DFT results

According to r2SCAN, FeRh6Ir (Fm-3m) has an optical dielectric constant (real part, 633 nm) of -33 and an imaginary part of the relative permittivity at 633 nm of 35.
According to r²SCAN+U+rVV10, TlNiIrCl6 (thallium nickel iridium chloride) (P312) has a ⟨μ_spin(Ni)⟩ including induced moments of 2 μ_B.
At the r²SCAN+U+rVV10 shifted to the HSE06 gap level, HgMoCl5 (mercury molybdenum chloride) (P-1) shows a direct absorption edge (α = 1 μm⁻¹) of 3.56 eV, a calculated onset energy in excess of the band gap E_g of 0.30 eV, a direct absorption edge (α = 10 μm⁻¹) of 3.89 eV, a direct-transition absorption coefficient α(589 nm) of 0.00 per μm and a maximum theoretical PV efficiency for a 0.5-micrometer-thick absorber (direct absorption only) of 1.1 %.
According to r²SCAN+U+rVV10, CsTl2CuBr5 (cesium thallium copper bromide) (I422) has a cesium 5p occupation number per atom of 6.0, a mean energy of the filled cesium 5p states measured from the valence band edge of -6.89 eV, a thallium 6s occupation number per atom of 1.9, a mean energy of the filled thallium 6s states measured from the valence band edge of -3.53 eV, a thallium 6p occupation number per atom of 0.9 and a copper 3d occupation number per atom of 9.5.
At the r2SCAN level, YVB4 (yttrium vanadium boride) (Pbam) shows a DOS(E_F) of 0.18 per eV per atom.
At the r2SCAN level, the La-Rh-Ga compound LaRhGa3 (Cmcm) shows an E_f of -0.8 eV per atom.
At the r2SCAN level, Ta5Si3B (P63/mcm) shows a volume-normalised absorption cross-section of a small spherical particle in water over 400–700 nm of 14 μm²/μm³ and a volume-normalised absorption cross-section of a small spherical particle in water over 700–1350 nm of 4.5 μm²/μm³.
According to r²SCAN+rVV10, TlAgTeBr6 (P312) has a valence-band hole effective mass within the ab plane of 1.9 m_e and a m*_h,∥c of 1.1 m_e.
At the r²SCAN+U+rVV10 level, NaFe2Cl6 (sodium iron chloride) (C2) shows an avg. Bader vol. (Na) of 9.0 Å3, an avg. Bader vol. (Fe) of 12.6 Å3 and an avg. Bader vol. (Cl) of 33.0 Å3.
According to r2SCAN, CaAgGaF6 (calcium silver gallium fluoride) (P-31c) has an E_f of -2.9 eV per atom.
At the r2SCAN level, the La-Pd-Al compound LaPd2Al8 (C2/m) shows an atomic volume of 18 Å^3/atom.
According to r2SCAN, the Y-Co compound YCo3 (R-3m) has an yttrium 4d occupation number per atom of 2.4, an occupied Y 4d band centre relative to E_F of -2.49 eV, a cobalt 3d occupation number per atom of 7.8 and an occupied Co 3d band centre relative to E_F of -2.51 eV.